Computed values

Q: What does PET-OMat-S (machine-learned potential) give for Pt3Fe3Co2 (P-4m2)?
A: The bulk modulus is 138 GPa.

Q: What does MACE-MPA-0 (machine-learned potential) give for rhombohedral MgZr4O8 (No. 166)?
A: The bulk modulus is 104 GPa.